Calculated properties

gaseous GaCl3(NCMe) (name: (acetonitrile)trichlorogallium) was studied in G0W0@ωB97X-D3(BJ)//ωB97X-D3(BJ) (remark: not checked against measurements), where its binding energy of occupied level 2 (counted from the highest, with levels of like energy grouped) equals 11.2 eV, its binding energy of occupied level 3 (counted from the highest, with levels of like energy grouped) equals 11.5 eV, its binding energy of occupied level 4 (counted from the highest, with levels of like energy grouped) equals 12.6 eV, its binding energy of occupied level 5 (counted from the highest, with levels of like energy grouped) equals 14.3 eV, its binding energy of occupied level 6 (counted from the highest, with levels of like energy grouped) equals 14.7 eV and its binding energy of occupied level 7 (counted from the highest, with levels of like energy grouped) equals 17.7 eV.